Calculations on Ti-site Zr (15-fold site) in tetragonal titanium platinum oxide (Ti<sub>3</sub>PtO) (I4/mcm, No. 140) (4.17% Zr-doped) with hybrid DFT (HSE06) yield an electronic density of states near the Fermi level (within about 0.4 eV) of 0.614 states/eV per atom.
With DFT-PBEsol, we obtain for CdSnBi2 (I-42d) an electronic density of states near the Fermi level (within about 0.4 eV) of 0.195 states/eV per atom.
With DFT (r2SCAN), we obtain for MnP-type PdSi an electronic density of states near the Fermi level (within about 0.4 eV) of 0.264 states/eV per atom.
Calculations on a neutral vacant Fe site (11-fold site) in monoclinic intermetallic Fe<sub>10</sub>GaAl<sub>5</sub> (C2, No. 5) (periodic cell with 32 atoms) with BEEF-vdW (remark: doubtful: the cells may differ in a second way, such as a distortion that only some of them made, so their differences needn't come from the stated change) yield an electronic density of states near the Fermi level (within about 0.4 eV) of 0.704 states/eV per atom, a spin polarization near E<sub>F</sub> of -43.07 %, a net magnetic moment of the simulation cell (spin only) of 41.35 μ_B and a largest atomic spin magnetic moment of 2.407 μ_B.
Calculations on Au substituting for Ir in MoCr4Ir (F-43m) (1 in 4) with DFT-PBEsol yield an electronic density of states near the Fermi level (within about 0.4 eV) of 0.925 states/eV per atom.
Calculations on Ti-site Li in C54-TiSi<sub>2</sub> (25% Li-doped) with LDA (VWN) yield an electronic density of states near the Fermi level (within about 0.4 eV) of 0.387 states/eV per atom.
Calculations on ScHfZr6 (P-6m2) with OFR2 yield an electronic density of states near the Fermi level (within about 0.4 eV) of 0.957 states/eV per atom.
Calculations on Ti-site Hf (site 4 of 4) in tetragonal Ti<sub>8</sub>CN<sub>4</sub> (P-4m2, No. 115) (1 of 16 replaced) with optB88-vdW yield an electronic density of states near the Fermi level (within about 0.4 eV) of 0.545 states/eV per atom.
With DFT (r2SCAN), we obtain for Mg7In (Fm-3m) (remark: doubtful) an electronic density of states near the Fermi level (within about 0.4 eV) of 0.374 states/eV per atom.
With DFT (r2SCAN), we obtain for a neutral vacant Rh site (4-fold site) in tetragonal yttrium rhodium gallium germanide (Y<sub>2</sub>Rh<sub>3</sub>GaGe<sub>4</sub>) (P-4m2, No. 115) (periodic cell with 30 atoms) an electronic density of states near the Fermi level (within about 0.4 eV) of 0.421 states/eV per atom.
With DFT (r2SCAN), we obtain for monoclinic intermetallic SrAu<sub>8</sub>Ag<sub>3</sub> (Cm, No. 8) an electronic density of states near the Fermi level (within about 0.4 eV) of 0.263 states/eV per atom.
Calculations on WCu4 (Pm) with DFT (r2SCAN) yield an electronic density of states near the Fermi level (within about 0.4 eV) of 0.568 states/eV per atom.
With SOGGA, we obtain for a neutral vacant vanadium site (site 4 of 5) in monoclinic intermetallic V<sub>11</sub>Ir (C2/m, No. 12) (periodic cell with 24 atoms) an electronic density of states near the Fermi level (within about 0.4 eV) of 1.303 states/eV per atom.
With DFT-PBEsol, we obtain for orthorhombic Ga<sub>6</sub>Al<sub>2</sub>PNAs<sub>6</sub> (Amm2, No. 38) an electronic density of states near the Fermi level (within about 0.4 eV) of 0.049 states/eV per atom and a mixing enthalpy with respect to Pmm2 Ga<sub>3</sub>AlPAs<sub>3</sub> and Pmm2 Ga<sub>3</sub>AlNAs<sub>3</sub> of -3.318 meV per atom.
With mBEEF, we obtain for cubic intermetallic TiPdNiGa (F-43m, No. 216) an electronic density of states near the Fermi level (within about 0.4 eV) of 0.698 states/eV per atom.
Calculations on a neutral Ga vacancy in YCu3Ga2 (Cmmm) (36-atom cell) with DFT (LDA) yield an electronic density of states near the Fermi level (within about 0.4 eV) of 0.407 states/eV per atom.
With DFT (r2SCAN), we obtain for Zr4PtGa (I422) an electronic density of states near the Fermi level (within about 0.4 eV) of 1.004 states/eV per atom.
With DFT-PBEsol, we obtain for tetragonal intermetallic V<sub>2</sub>Ir<sub>3</sub>Zn (P4/mmm, No. 123) an electronic density of states near the Fermi level (within about 0.4 eV) of 0.842 states/eV per atom.
Calculations on TmNi4In (F-43m) with hybrid DFT (HSE06) yield an electronic density of states near the Fermi level (within about 0.4 eV) of 0.782 states/eV per atom, a spin polarization near E<sub>F</sub> of -52.32 % and a largest atomic spin magnetic moment of 1.206 μ_B.
With DFT (r2SCAN), we obtain for triclinic hafnium zirconium zinc nitride (Hf<sub>2</sub>Zr<sub>16</sub>Zn<sub>3</sub>N<sub>3</sub>) (P-1, No. 2) (far configuration) an electronic density of states near the Fermi level (within about 0.4 eV) of 0.760 states/eV per atom and a binding energy E<sub>b</sub> of the defect pair (negative for attraction) of 0.009 eV.
Calculations on Ca-site Ba (12-fold site) in trigonal calcium gold zinc antimonide (Ca<sub>3</sub>Au<sub>2</sub>Zn<sub>2</sub>Sb<sub>4</sub>) (P-3m1, No. 164) (1 of 9 replaced) with DFT (r2SCAN) yield an electronic density of states near the Fermi level (within about 0.4 eV) of 0.130 states/eV per atom.
With vdW-DF2, we obtain for tetragonal lanthanum yttrium tin oxide (La<sub>2</sub>Y<sub>4</sub>Sn<sub>3</sub>O<sub>2</sub>) (I4/mmm, No. 139) an electronic density of states near the Fermi level (within about 0.4 eV) of 0.566 states/eV per atom.
With DFT-PBEsol, we obtain for tetragonal intermetallic Ti<sub>2</sub>Ir<sub>2</sub>Sn (P4/mbm, No. 127) an electronic density of states near the Fermi level (within about 0.4 eV) of 0.460 states/eV per atom.
With hybrid DFT (HSE06), we obtain for a neutral vacant Ru site (next to 4 Co, 4 Ru and 4 Ta) in tetragonal intermetallic Ta<sub>2</sub>Ru<sub>3</sub>Co<sub>3</sub> (P4mm, No. 99) (periodic cell with 32 atoms) an electronic density of states near the Fermi level (within about 0.4 eV) of 0.617 states/eV per atom.
With MS-B86bl, we obtain for tetragonal ytterbium nickel germanide (YbNi<sub>2</sub>Ge<sub>2</sub>) (I4/mmm, No. 139) an electronic density of states near the Fermi level (within about 0.4 eV) of 0.632 states/eV per atom.
Calculations on Fe3ZnC (Pm-3m) with DFT-PBEsol yield an electronic density of states near the Fermi level (within about 0.4 eV) of 0.839 states/eV per atom, a spin polarization near E<sub>F</sub> of -46.65 % and a largest atomic spin magnetic moment of 1.363 μ_B.
Calculations on a neutral B interstitial in VMnNi14 (P4/mmm) (32-atom cell) with DFT (r2SCAN) (remark: doubtful) yield an electronic density of states near the Fermi level (within about 0.4 eV) of 0.975 states/eV per atom, a spin polarization near E<sub>F</sub> of -50.29 %, a net magnetic moment of the simulation cell (spin only) of 18.34 μ_B and a largest atomic spin magnetic moment of 3.560 μ_B.
Calculations on a neutral vacant Rh site (14-fold site) in tetragonal intermetallic Rh<sub>3</sub>CuAl<sub>2</sub> (P4/mmm, No. 123) (periodic cell with 24 atoms) with BEEF-vdW yield an electronic density of states near the Fermi level (within about 0.4 eV) of 0.498 states/eV per atom.
Calculations on a neutral vacant Ga site (site 2 of 5) in tetragonal calcium gallium germanide (Ca<sub>2</sub>Ga<sub>7</sub>Ge) (P-4m2, No. 115) (periodic cell with 30 atoms) with DFT-PBEsol yield an electronic density of states near the Fermi level (within about 0.4 eV) of 0.296 states/eV per atom.
With DFT-PBEsol, we obtain for K substituting for Ba in BaSrGe2 (Pmc21) (1 in 8) an electronic density of states near the Fermi level (within about 0.4 eV) of 0.423 states/eV per atom.
With DFT-PBEsol, we obtain for Al-site Hg in Heusler MnFe<sub>2</sub>Al (Fm-3m, No. 225) (1 of 8 replaced) (remark: not the ground state) an electronic density of states near the Fermi level (within about 0.4 eV) of 1.059 states/eV per atom, a spin polarization near E<sub>F</sub> of 62.37 %, a net magnetic moment of the simulation cell (spin only) of 15.66 μ_B and a largest atomic spin magnetic moment of 2.286 μ_B.
With DFT (r2SCAN), we obtain for a neutral Ti vacancy in Zr5TiZn4 (P4/mmm) (40-atom cell) an electronic density of states near the Fermi level (within about 0.4 eV) of 0.784 states/eV per atom.